Simulation summary

With r2SCAN+rVV10, we obtain for S_O near the interface of monolayer MoS₂ capped with amorphous HfO₂ (at a depth of 1.4 Å in amorphous HfO₂ from interface 2, 3-fold coordinated by Hf) (remark: one site in one model; shallow levels aren't counted; includes a wider rearrangement of the stack; its depth differs with its charge) a stable charge q (E_F at the ML MoS₂ VBM) of 4 e and a stable charge state with the Fermi level at the conduction band minimum of monolayer MoS₂ of 0.00 e. With HSE06+D3(BJ), we obtain for an S vacancy near the interface of amorphous SiO₂ on monolayer MoS₂ (1.5 Å into monolayer MoS₂ from interface 1, site bonded to 3 Mo) (remark: one site in one model; shallow levels aren't counted; a broken-symmetry spin state) a stable charge q (E_F at the ML MoS₂ VBM) of 0.00 e and a stable charge state with the Fermi level at the conduction band minimum of monolayer MoS₂ of -1 e.